Simulation summary

At the harmonic transition-state theory on r²SCAN+rVV10//rev-vdW-DF2 level, the surface step CH3C(CH3)N* + O* → CH3C(CH2)N* + OH* on the (111) face of molybdenum (remark: the same calculation in rev-vdW-DF2 missed its lab check on barriers) shows a log10 of the forward rate constant in s⁻¹ (200 °C, per site at unit coverages) of 5.2, a log10 of the forward rate constant in s⁻¹ (300 °C, per site at unit coverages) of 6.5, a log10 of the forward rate constant in s⁻¹ (400 °C, per site at unit coverages) of 7.5 and a log10 of the backward rate constant in s⁻¹ (300 °C, per site at unit coverages) of 6.4. According to harmonic transition-state theory on rev-vdW-DF2, the decomposition of chemisorbed or physisorbed CH3NC(CH3)NCH2 to surface-bound CH3NC(CH3)NCH and H on Al/Ni-terminated NiAl(110) (remark: this method missed its lab check on barriers) has a log10 of the forward rate constant in s⁻¹ (200 °C) of 7.1, a log10 of the forward rate constant in s⁻¹ (300 °C) of 8.1, a log10 of the forward rate constant in s⁻¹ (400 °C) of 8.9, a log10 of the backward rate constant in s⁻¹ (300 °C, per site at unit coverages) of 9.0 and a log10 of the reaction probability per collision from the gas (300 °C) of 0.0. According to harmonic transition-state theory on RPBE//rev-vdW-DF2, the surface step C2H2* + O* → CHC* + OH* on the (111) face of platinum has a log10 of the forward rate constant in s⁻¹ (200 °C, per site at unit coverages) of -0.8, a log10 of the forward rate constant in s⁻¹ (300 °C, per site at unit coverages) of 1.7, a log10 of the forward rate constant in s⁻¹ (400 °C, per site at unit coverages) of 3.4 and a log10 of the backward rate constant in s⁻¹ (300 °C, per site at unit coverages) of 6.7. At the harmonic transition-state theory on rev-vdW-DF2 level, the process MoO(NH2)Cl2(a) → MoO(HCl)(NH)Cl(a) on a β-Mo2N(001) slab terminated by Mo/N (remark: this method missed its lab check on barriers) shows a log10 of the forward rate constant in s⁻¹ (200 °C) of -14.1, a log10 of the forward rate constant in s⁻¹ (300 °C) of -9.2, a log10 of the forward rate constant in s⁻¹ (400 °C) of -5.7 and a log10 of the backward rate constant in s⁻¹ (300 °C) of 10.1. According to harmonic transition-state theory on optB88-vdW//rev-vdW-DF2, the elementary step CCHCH2CCCH2CHC* + * → CCHCH2CCCHCHC* + H* on Rh(211) (remark: the same calculation in rev-vdW-DF2 missed its lab check on barriers) has a log10 of the forward rate constant in s⁻¹ (200 °C) of 7.6, a log10 of the forward rate constant in s⁻¹ (300 °C) of 8.6, a log10 of the forward rate constant in s⁻¹ (400 °C) of 9.3 and a log10 of the backward rate constant in s⁻¹ (300 °C, per site at unit coverages) of 3.4. According to harmonic transition-state theory on RPBE//rev-vdW-DF2, the reaction Ir(Cp)* + H* → Ir* + CpH* on Al/Ir-terminated IrAl(110) (remark: only an estimate, as no saddle converged) has a log10 of the forward rate constant in s⁻¹ (200 °C, per site at unit coverages) of -22.8, a log10 of the forward rate constant in s⁻¹ (300 °C, per site at unit coverages) of -17.0, a log10 of the forward rate constant in s⁻¹ (400 °C, per site at unit coverages) of -12.9 and a log10 of the backward rate constant in s⁻¹ (300 °C, per site at unit coverages) of -3.2. According to harmonic transition-state theory on RPBE//rev-vdW-DF2, the reaction AlH(CH3)2Cl* + TiCl3* → Al(CH3)2Cl* + TiHCl3* on Al-terminated Al3Ti(110) (remark: further bonds break past the saddle) has a log10 of the forward rate constant in s⁻¹ (200 °C, per site at unit coverages) of 5.8, a log10 of the forward rate constant in s⁻¹ (300 °C, per site at unit coverages) of 7.1 and a log10 of the forward rate constant in s⁻¹ (400 °C, per site at unit coverages) of 8.0. According to harmonic transition-state theory on r²SCAN+rVV10//rev-vdW-DF2, cyclo[CH(O)CHCHCHCH](ads) + O(ads) → cyclo[CCHCH(O)CHCH](ads) + OH(ads) on W(110) (remark: the same calculation in rev-vdW-DF2 missed its lab check on barriers) has a log10 of the forward rate constant in s⁻¹ (200 °C, per site at unit coverages) of -4.1, a log10 of the forward rate constant in s⁻¹ (300 °C, per site at unit coverages) of -1.1, a log10 of the forward rate constant in s⁻¹ (400 °C, per site at unit coverages) of 1.1 and a log10 of the backward rate constant in s⁻¹ (300 °C, per site at unit coverages) of 8.5. At the harmonic transition-state theory on r²SCAN+rVV10//rev-vdW-DF2 level, cyclo[CH(CH2CH3)CH2CH2CH2CH2]* → cyclo[C(CH2CH3)CH2CH2CH2CH2]* + H* on Ir(211) (remark: the same calculation in rev-vdW-DF2 missed its lab check on barriers) shows a log10 of the forward rate constant in s⁻¹ (200 °C) of 9.6, a log10 of the forward rate constant in s⁻¹ (300 °C) of 10.1, a log10 of the forward rate constant in s⁻¹ (400 °C) of 10.5, a log10 of the backward rate constant in s⁻¹ (300 °C, per site at unit coverages) of 3.0 and a log10 of the reaction probability per collision from the gas (300 °C) of 0.0. At the harmonic transition-state theory on optB88-vdW//rev-vdW-DF2 level, cyclo[CH(SiH)CHCHCHCH]* → (Cp)* + SiH* on RhSi(011) (Si termination, structure type MnP, b < a < c) (remark: the same calculation in rev-vdW-DF2 missed its lab check on barriers) shows a log10 of the forward rate constant in s⁻¹ (200 °C) of 5.9, a log10 of the forward rate constant in s⁻¹ (300 °C) of 7.2, a log10 of the forward rate constant in s⁻¹ (400 °C) of 8.1 and a log10 of the backward rate constant in s⁻¹ (300 °C, per site at unit coverages) of 9.6. At the harmonic transition-state theory on rev-vdW-DF2 level, CH3NCCH2* → CH3NCCH* + H* on the Al-terminated RuAl(100) surface (remark: this method missed its lab check on barriers) shows a log10 of the forward rate constant in s⁻¹ (200 °C) of -0.8, a log10 of the forward rate constant in s⁻¹ (300 °C) of 1.7, a log10 of the forward rate constant in s⁻¹ (400 °C) of 3.5, a log10 of the backward rate constant in s⁻¹ (300 °C, per site at unit coverages) of 6.0 and a log10 of the reaction probability per collision from the gas (300 °C) of 0.0. At the harmonic transition-state theory on r²SCAN+rVV10//rev-vdW-DF2 level, the surface step C2H2* + O* → CHC* + OH* on the (0001) face of cobalt (remark: the same calculation in rev-vdW-DF2 missed its lab check on barriers) shows a log10 of the forward rate constant in s⁻¹ (200 °C, per site at unit coverages) of 0.0, a log10 of the forward rate constant in s⁻¹ (300 °C, per site at unit coverages) of 2.4, a log10 of the forward rate constant in s⁻¹ (400 °C, per site at unit coverages) of 4.0 and a log10 of the backward rate constant in s⁻¹ (300 °C, per site at unit coverages) of 5.8.